DFT results

Crystal; System; Functional; Remark; Result
reduced-density amorphous InGaZnO4 (ρ = 4.75 g cm⁻³); Zn atom (bonded to 4 O at 1.95 to 2.12 Å), defect-free, quenched sample 6; HSE06 on r2SCAN geometries; "such values missed their lab check; a learned potential made the glass"; quadrupole coupling C_Q of ⁶⁷Zn 26.6 MHz
amorphous In-Zn oxide (In:Zn = 5:1); "O atom (bonded to 4 In; 3.84 Å from the defect) at an O vacancy holding one H (charge +1; as H on metal; the missing O was bonded to 4 In; nearest metals In at 2.2 Å, In at 2.3 Å, In at 2.5 Å, In at 2.7 Å and Zn at 2.9 Å)"; r²SCAN; "such values missed their lab check; a learned potential made the glass"; "quadrupole coupling C_Q of ¹⁷O 2.30 MHz; field-gradient asymmetry η 0.55"
cluster of 5 Mn atoms on the bare monoclinic HfO2(-111) surface; lowest form found, unreacted with the surface; GGA-PBEsol; the same calculation in r2SCAN+rVV10 missed its lab check; "binding energy per atom against free atoms (positive if bound) 2.65 eV; energy to split into adsorbed clusters of 3 and 2 atoms 2.71 eV"
α-cristobalite SiO2(101) with 4.9 single silanols per nm²; band of the S-H stretch of SH bonded to Hf (one mode per cell) at the reacting site after the step O-HfCl3* + H2S → O-HfCl2(SH)* + HCl (earlier: HfCl4 binds at O-H and loses Cl as HCl), 1.6 nm² cell; GGA-PBEsol; "not checked against measurements; the product may have lower forms; rough, from few k-points"; infrared intensity (per cell, summed over both in-plane directions) 2.5 km/mol